DFT results

According to HSE06 on r2SCAN+rVV10 geometries, antipolar orthorhombic (Pbca) Hf0.5Zr0.5O2 with Ca on 3.12% of the cation sites and compensating vacancies on 1.56% of the O sites (clamped to the polar phase's (111) plane at +2% biaxial strain, in its own lowest orientation, one quasi-random Zr16Hf15CaO63 cell) (remark: not checked against measurements) has a film energy relative to the polar orthorhombic phase (Pca2_1) film of 0.5 meV per formula unit.

At the DFT (LDA) level, o-Hf0.5Zr0.5O2 (Pbcn) (ε_xx = ε_yy = -2% referred to the polar phase's (001) plane, this phase's own lowest-energy orientation, one SQS realization, Hf16Zr16O64) (remark: not checked against measurements) shows a film energy relative to the polar orthorhombic phase (Pca2_1) film of 108.5 meV per formula unit.

According to r2SCAN+rVV10, polar Pca2₁ ZrO2 containing Mg on 3.12% of cation sites together with compensating O-site vacancies on 1.56% of O sites (ε_xx = ε_yy = 0% referred to the polar phase's (001) plane, this phase's own lowest-energy orientation, one SQS realization, Zr31MgO63) (remark: not checked against measurements) has a film energy relative to the polar orthorhombic phase (Pca2_1) film of 0.0 meV per formula unit.

According to DFT-PBEsol, charge-compensated Ba-doped tetragonal ZrO2 (P42/nmc) with Ba on 3.12% of cation sites and vacancies on 1.56% of O sites (ε_xx = ε_yy = +2% referred to the polar phase's (111) plane, this phase's own lowest-energy orientation, one SQS realization, Zr31BaO63) (remark: the same calculation in r2SCAN+rVV10 missed its lab check; the tetragonal cell is distorted, and is tetragonal only on average) has a film energy relative to the polar orthorhombic phase (Pca2_1) film of 6.5 meV per formula unit.

According to HSE06 on r2SCAN+rVV10 geometries, tetragonal (P42/nmc) HfO2 with uncompensated O vacancies on 1.56% of the O sites (pseudomorphic to the polar phase's (111) plane biaxially strained by +2%, adopting its own minimum-energy orientation, Hf32O63 cell) (remark: the same calculation in r2SCAN+rVV10 missed its lab check; the tetragonal cell is distorted, and is tetragonal only on average) has a film energy relative to the polar orthorhombic phase (Pca2_1) film of 48.6 meV per formula unit.

At the DFT (LDA) level, the tetragonal polymorph of Hf0.5Zr0.5O2 (P42/nmc) with germanium replacing 6.25% of the host cations (ε_xx = ε_yy = +2% referred to the polar phase's (111) plane, this phase's own lowest-energy orientation, one SQS realization, Hf15Zr15Ge2O64) (remark: the same calculation in r2SCAN+rVV10 missed its lab check; the tetragonal cell is distorted, and is tetragonal only on average) shows a film energy relative to the polar orthorhombic phase (Pca2_1) film of -10.7 meV per formula unit.

At the DFT (LDA) level, tetragonal (P42/nmc) Hf0.5Zr0.5O2 with Si on 6.25% of the cation sites (clamped to the polar phase's (111) plane at -1% biaxial strain, in its own lowest orientation, one quasi-random Hf15Zr15Si2O64 cell) (remark: the same calculation in r2SCAN+rVV10 missed its lab check; the tetragonal cell is distorted, and is tetragonal only on average) shows a film energy relative to the polar orthorhombic phase (Pca2_1) film of -38.8 meV per formula unit.

At the DFT (r2SCAN) level, P21/c Hf0.5Zr0.5O2 with 6.25% of the cations replaced by Ce (ε_xx = ε_yy = 0% referred to the polar phase's (111) plane, this phase's own lowest-energy orientation, one SQS realization, Hf15Zr15Ce2O64) (remark: not checked against measurements; the monoclinic phase is strongly distorted) shows a film energy relative to the polar orthorhombic phase (Pca2_1) film of 25.4 meV per formula unit.

At the DFT-PBEsol level, the P21/c monoclinic phase of HfO2 with Mg dopants at 3.12% of cation sites and charge-neutralizing O vacancies at 1.56% of sites (ε_xx = ε_yy = +1% referred to the polar phase's (111) plane, this phase's own lowest-energy orientation, one SQS realization, Hf31MgO63) (remark: not checked against measurements) shows a film energy relative to the polar orthorhombic phase (Pca2_1) film of 18.3 meV per formula unit.

At the DFT (LDA) level, scandium-doped Hf0.5Zr0.5O2, antipolar orthorhombic phase (Pbca), 6.25% of cation sites doped, 1.56% of oxygen sites vacant as compensation (ε_xx = ε_yy = +1% referred to the polar phase's (111) plane, this phase's own lowest-energy orientation, one SQS realization, Hf15Zr15Sc2O63) (remark: not checked against measurements) shows a film energy relative to the polar orthorhombic phase (Pca2_1) film of -10.5 meV per formula unit.

According to DFT-PBEsol, the P21/c monoclinic phase of HfO2 with Al dopants at 6.25% of cation sites and charge-neutralizing O vacancies at 1.56% of sites (ε_xx = ε_yy = -2% referred to the polar phase's (001) plane, this phase's own lowest-energy orientation, one SQS realization, Hf30Al2O63) (remark: not checked against measurements) has a film energy relative to the polar orthorhombic phase (Pca2_1) film of -46.2 meV per formula unit.

At the DFT (r2SCAN) level, charge-compensated Y-doped tetragonal Hf0.5Zr0.5O2 (P42/nmc) with Y on 6.25% of cation sites and vacancies on 1.56% of O sites (ε_xx = ε_yy = -2% referred to the polar phase's (001) plane, this phase's own lowest-energy orientation, one SQS realization, Hf15Zr15Y2O63) (remark: the same calculation in r2SCAN+rVV10 missed its lab check) shows a film energy relative to the polar orthorhombic phase (Pca2_1) film of 16.4 meV per formula unit.

According to r2SCAN+rVV10, the P21/c monoclinic phase of HfO2 with Sr dopants at 3.12% of cation sites and charge-neutralizing O vacancies at 1.56% of sites (ε_xx = ε_yy = -1% referred to the polar phase's (001) plane, this phase's own lowest-energy orientation, one SQS realization, Hf31SrO63) (remark: not checked against measurements) has a film energy relative to the polar orthorhombic phase (Pca2_1) film of -22.6 meV per formula unit.

According to HSE06 on r2SCAN+rVV10 geometries, ZrO2, o-phase, Pbca, antipolar (in-plane cell vectors of the polar phase's (111) plane scaled by +2% biaxial strain, own orientation of lowest energy) (remark: not checked against measurements) has a film energy relative to the polar orthorhombic phase (Pca2_1) film of 6.4 meV per formula unit.

According to r2SCAN+rVV10, polar orthorhombic (Pca21) ZrO2 with Ca on 3.12% of the cation sites and compensating vacancies on 1.56% of the O sites (clamped to the polar phase's (001) plane at -2% biaxial strain, in its own lowest orientation, one quasi-random Zr31CaO63 cell) (remark: not checked against measurements) has a film energy relative to the polar orthorhombic phase (Pca2_1) film of -24.6 meV per formula unit.

According to DFT (LDA), Ge-doped antipolar orthorhombic Pbca ZrO2 with 6.25% of the cation sites occupied by Ge (ε_xx = ε_yy = -1% referred to the polar phase's (111) plane, this phase's own lowest-energy orientation, one SQS realization, Zr30Ge2O64) (remark: not checked against measurements) has a film energy relative to the polar orthorhombic phase (Pca2_1) film of -2.3 meV per formula unit.

At the r2SCAN+rVV10 level, polar orthorhombic ZrO2 (space group 29) with a cation-site Si fraction of 6.25% (ε_xx = ε_yy = -2% referred to the polar phase's (111) plane, this phase's own lowest-energy orientation, one SQS realization, Zr30Si2O64) (remark: not checked against measurements; the polar phase is strongly distorted; the best-oriented polar phase is strongly distorted) shows a film energy relative to the polar orthorhombic phase (Pca2_1) film of 0.0 meV per formula unit.

At the DFT (r2SCAN) level, Pca2₁ HfO2 with an uncompensated oxygen-vacancy concentration of 3.12% of the O sublattice (pseudomorphic to the polar phase's (001) plane biaxially strained by 0%, adopting its own minimum-energy orientation, Hf32O62 cell) (remark: not checked against measurements) shows a film energy relative to the polar orthorhombic phase (Pca2_1) film of 0.0 meV per formula unit.

At the HSE06 on r2SCAN+rVV10 geometries level, the tetragonal polymorph of HfO2 (P42/nmc) with titanium replacing 6.25% of the host cations (ε_xx = ε_yy = +1% referred to the polar phase's (111) plane, this phase's own lowest-energy orientation, one SQS realization, Hf30Ti2O64) (remark: the same calculation in r2SCAN+rVV10 missed its lab check; the tetragonal cell is distorted, and is tetragonal only on average) shows a film energy relative to the polar orthorhombic phase (Pca2_1) film of 49.7 meV per formula unit.

At the DFT (LDA) level, polar Pca2₁ Hf0.5Zr0.5O2 containing Gd on 6.25% of cation sites together with compensating O-site vacancies on 1.56% of O sites (ε_xx = ε_yy = -1% referred to the polar phase's (111) plane, this phase's own lowest-energy orientation, one SQS realization, Hf15Zr15Gd2O63) (remark: not checked against measurements) shows a film energy relative to the polar orthorhombic phase (Pca2_1) film of 0.0 meV per formula unit.

According to DFT (r2SCAN), P21/c Hf0.5Zr0.5O2 with 6.25% of the cations replaced by Ti (ε_xx = ε_yy = -2% referred to the polar phase's (111) plane, this phase's own lowest-energy orientation, one SQS realization, Hf15Zr15Ti2O64) (remark: not checked against measurements; the monoclinic phase is strongly distorted) has a film energy relative to the polar orthorhombic phase (Pca2_1) film of -21.8 meV per formula unit.

According to HSE06 on r2SCAN+rVV10 geometries, tetragonal (P42/nmc) HfO2 (clamped to the polar phase's (111) plane at 0% biaxial strain, in its own lowest orientation) (remark: the same calculation in r2SCAN+rVV10 missed its lab check) has a film energy relative to the polar orthorhombic phase (Pca2_1) film of 77.7 meV per formula unit.

At the DFT (r2SCAN) level, polar Pca2₁ HfO2 containing Sc on 6.25% of cation sites together with compensating O-site vacancies on 1.56% of O sites (ε_xx = ε_yy = -3% referred to the polar phase's (001) plane, this phase's own lowest-energy orientation, one SQS realization, Hf30Sc2O63) (remark: not checked against measurements) shows a film energy relative to the polar orthorhombic phase (Pca2_1) film of -62.5 meV per formula unit.

At the HSE06 on r2SCAN+rVV10 geometries level, monoclinic (P21/c) HfO2 with Si on 6.25% of the cation sites (clamped to the polar phase's (001) plane at -1% biaxial strain, in its own lowest orientation, one quasi-random Hf30Si2O64 cell) (remark: not checked against measurements; the monoclinic phase is strongly distorted) shows a film energy relative to the polar orthorhombic phase (Pca2_1) film of -49.8 meV per formula unit.

At the DFT-PBEsol level, polar orthorhombic HfO2 (space group 29) with a cation-site Ce fraction of 6.25% (ε_xx = ε_yy = +3% referred to the polar phase's (111) plane, this phase's own lowest-energy orientation, one SQS realization, Hf30Ce2O64) (remark: not checked against measurements) shows a film energy relative to the polar orthorhombic phase (Pca2_1) film of 0.0 meV per formula unit.

At the HSE06 on r2SCAN+rVV10 geometries level, charge-compensated Gd-doped tetragonal ZrO2 (P42/nmc) with Gd on 6.25% of cation sites and vacancies on 1.56% of O sites (ε_xx = ε_yy = -2% referred to the polar phase's (111) plane, this phase's own lowest-energy orientation, one SQS realization, Zr30Gd2O63) (remark: the same calculation in r2SCAN+rVV10 missed its lab check; the polar phase is strongly distorted) shows a film energy relative to the polar orthorhombic phase (Pca2_1) film of -6.2 meV per formula unit.

According to r2SCAN+rVV10, Ti-doped antipolar orthorhombic Pbca ZrO2 with 6.25% of the cation sites occupied by Ti (ε_xx = ε_yy = -1% referred to the polar phase's (001) plane, this phase's own lowest-energy orientation, one SQS realization, Zr30Ti2O64) (remark: not checked against measurements) has a film energy relative to the polar orthorhombic phase (Pca2_1) film of -16.6 meV per formula unit.

At the HSE06 on r2SCAN+rVV10 geometries level, charge-compensated Al-doped tetragonal Hf0.5Zr0.5O2 (P42/nmc) with Al on 6.25% of cation sites and vacancies on 1.56% of O sites (ε_xx = ε_yy = -3% referred to the polar phase's (001) plane, this phase's own lowest-energy orientation, one SQS realization, Hf15Zr15Al2O63) (remark: the same calculation in r2SCAN+rVV10 missed its lab check; the tetragonal cell is distorted, and is tetragonal only on average) shows a film energy relative to the polar orthorhombic phase (Pca2_1) film of -27.1 meV per formula unit.

According to DFT (LDA), polar orthorhombic (Pca21) ZrO2 with Sr on 3.12% of the cation sites and compensating vacancies on 1.56% of the O sites (clamped to the polar phase's (001) plane at +1% biaxial strain, in its own lowest orientation, one quasi-random Zr31SrO63 cell) (remark: not checked against measurements) has a film energy relative to the polar orthorhombic phase (Pca2_1) film of -5.0 meV per formula unit.

At the DFT (LDA) level, calcium-doped HfO2, antipolar orthorhombic phase (Pbca), 3.12% of cation sites doped, 1.56% of oxygen sites vacant as compensation (ε_xx = ε_yy = 0% referred to the polar phase's (111) plane, this phase's own lowest-energy orientation, one SQS realization, Hf31CaO63) (remark: not checked against measurements) shows a film energy relative to the polar orthorhombic phase (Pca2_1) film of -15.4 meV per formula unit.

According to DFT (LDA), antipolar orthorhombic (Pbca) Hf0.5Zr0.5O2 with La on 6.25% of the cation sites and compensating vacancies on 1.56% of the O sites (clamped to the polar phase's (111) plane at 0% biaxial strain, in its own lowest orientation, one quasi-random Hf15Zr15La2O63 cell) (remark: not checked against measurements) has a film energy relative to the polar orthorhombic phase (Pca2_1) film of -9.7 meV per formula unit.

According to HSE06 on r2SCAN+rVV10 geometries, polar Pca2₁ ZrO2 containing Y on 6.25% of cation sites together with compensating O-site vacancies on 1.56% of O sites (ε_xx = ε_yy = +1% referred to the polar phase's (001) plane, this phase's own lowest-energy orientation, one SQS realization, Zr30Y2O63) (remark: not checked against measurements) has a film energy relative to the polar orthorhombic phase (Pca2_1) film of -5.8 meV per formula unit.